First-principles data

## Ba2 Cu2 Mn1 O2 Se2 [I4/mmm]
HSE06 results
largest spin moment on one atom: 4.320 μB